Computed values

* first transition state (TS1) along the pathway by which HF breaks the Cd–Se bond of Cd(OH)(H2O)2-SeH (a cluster representing CdSe) in water, 3 further explicit waters, etchant at 1 mol/L, a path on which the metal first binds the new group; at this point: Cd-F forms: ωB97M-V/SMD//B3LYP-D4 bond order (Wiberg) of the Cd–Se linkage to the departing fragment 0.41, intrinsic atomic orbital partial charge on the central cadmium atom 1.47 e, IAO-derived partial atomic charge on the Se being displaced -0.78 e